Computed values

lead niobate (C2/m, #12)
functional: r2SCAN meta-GGA
shear modulus: 45 GPa
Young's modulus E: 116 GPa
experiment: PbNb2O6 (phase not stated): Young's modulus 34 GPa (ceramic)

Mg2Mn3O8(10-10) surface (P63mc, #186)
functional: r2SCAN meta-GGA
surface energy γ: 1.21 J/m²

Ca2VO3 (P-3m1)
functional: HSE06 hybrid DFT
calculated E_gap: 3.03 eV

ilmenite-type MnGeO3 (R-3)
functional: HSE06 hybrid DFT
formation energy from the elements: -1.84 eV atom⁻¹